Simulation summary

Calculations on NpBaNa2F8 (space group I-4m2) with r²SCAN+U yield a Np spin moment magnitude (with SOC) of 2.53 Bohr magnetons and a net spin moment with SOC of 2.88 μB per formula unit. Calculations on NbScLaNaO6 (space group C2/m) with DFT-r2SCAN yield an electron density-of-states effective mass of 1.9 m_0, a 300 K effective density of conduction-band states N_C of 6.6e+19 cm^-3, a CB1–CB2 separation of 0.05 eV, a hole effective mass m_p* of 3.5 m_0, a valence-band density-of-states effective mass of 6.7 m_0 and a 300 K effective density of valence-band states N_V of 4.3e+20 cm^-3. With r²SCAN+rVV10, we obtain for SnSb3 (space group R-3m) a 11 component of the elastic stiffness tensor in Voigt notation of 88.7 GPa, a 12 component of the elastic stiffness tensor in Voigt notation of 26.6 GPa, a 13 component of the elastic stiffness tensor in Voigt notation of 24.0 GPa, a 33 component of the elastic stiffness tensor in Voigt notation of 30.3 GPa, a 44 component of the elastic stiffness tensor in Voigt notation of 22.3 GPa and a 14 component of the elastic stiffness tensor in Voigt notation of 12.0 GPa. Calculations on FeTlF6 (space group P-31c) with r²SCAN+U yield an electron density-of-states effective mass of 0.75 m_0, a 300 K effective density of conduction-band states N_C of 1.6e+19 cm^-3, an energy separation to the next conduction band of the same spin of 0.31 eV, a hole effective mass m_p* of 3.6 m_0, a valence-band density-of-states effective mass of 6.5 m_0 and a 300 K effective density of valence-band states N_V of 4.1e+20 cm^-3. With DFT-r2SCAN, we obtain for Pd2LaLi6 (space group P4/mmm) a d_NN(Li–Pd) of 2.64 Å, a distance between nearest lithium atoms of 2.85 Å and a d_NN(La–Pd) of 3.15 Å. Calculations on Rh5RuHf6 (space group Cmmm) with DFT-r2SCAN yield a DOS(E_F) (with SOC) of 0.85 per eV per atom and a cohesive energy per atom with spin-orbit coupling (SOC) of 6.58 eV atom⁻¹. Calculations on In2Y6O (space group Fm-3m) with DFT-r2SCAN yield an ε_1 at 633 nm of -1.5 and an imaginary part of the dielectric function at 633 nm of 17. With r²SCAN+rVV10, we obtain for BiSb (space group Pmma) an optical absorption per unit volume of a small spherical particle in water between 400 and 700 nm of 7.4 μm²/μm³ and an optical absorption per unit volume of a small spherical particle in water between 700 and 1350 nm of 1.7 μm²/μm³. With r²SCAN+U, we obtain for Li2BaNpF8 (space group C2) a n(Ba 5p) per atom summed over filled states of 5.9, an occupied Ba 5p band centre relative to the VBM of -10.03 eV, a n(Np 6d) per atom summed over filled states of 1.2, an occupied Np 6d band centre relative to the VBM of -4.23 eV, a n(Np 5f) per atom summed over filled states of 3.5 and an occupied Np 5f band centre relative to the VBM of -0.84 eV. With DFT-r2SCAN, we obtain for GaZn3 (space group Pm-3m) a formation energy per atom of 0.07 eV atom⁻¹. Calculations on stannite SnMnCu2Se4 with r²SCAN shifted to the HSE06 gap yield a long-wavelength refractive index of 3.12, an ε_∞ of 9.76, a refractive index n (λ = 589 nm) of 3.07, an optical birefringence (λ → ∞) of 0.172, a Δn(589 nm) of 0.695 and an E_onset (direct absorption, α = 1/μm) of 0.88 eV. Calculations on UCs2I4F2 (space group C2/m) with r²SCAN+U yield a hole eff. mass (b direction) of 1.6 m_0, a hole effective mass at 24° from the c* axis of 2.9 m_0 and a m*_h (∥ [10−1]) of 6.2 m_0. With r²SCAN+rVV10, we obtain for InSrP (space group Pnma) a density of electronic states at ε_F of 0.079 per eV per atom. Calculations on HgCsBr3 (space group P3121) with r²SCAN+rVV10 yield a 11 component of the elastic stiffness tensor in Voigt notation of 22.2 GPa, a 12 component of the elastic stiffness tensor in Voigt notation of 10.0 GPa, a 13 component of the elastic stiffness tensor in Voigt notation of 11.2 GPa, a 33 component of the elastic stiffness tensor in Voigt notation of 31.9 GPa, a 44 component of the elastic stiffness tensor in Voigt notation of 2.8 GPa and a 14 component of the elastic stiffness tensor in Voigt notation of 2.0 GPa. Calculations on RhNiCr (space group Imm2) with DFT-r2SCAN yield a bulk resistivity times mean free path along the axis where the product is largest of 13.1 ×10⁻¹⁶ Ω m². With DFT-r2SCAN, we obtain for AlPdMg2Ba (space group P4/mmm) an ω_p of 2.59 eV, an rms band velocity at the Fermi level of 4.99 ×10⁵ m/s, a ρ·λ of 39.7 ×10⁻¹⁶ Ω m², a lowest Drude plasma frequency of 2.52 eV, a maximum plasma frequency of 2.73 eV and a ρ_0λ along the best axis of 35.2 ×10⁻¹⁶ Ω m².